First-principles data

Within r2SCAN+rVV10, K3GaTe3 (potassium gallium telluride) (P21/c, No. 14) is found to have a density of 3.67 g cm⁻³.
OsBr2F2 (Cmmm, No. 65) was studied in r2SCAN+rVV10, where its average Bader charge of Os equals 1.60 e, its average Bader charge of Br equals -0.17 e and its average Bader charge of F equals -0.63 e.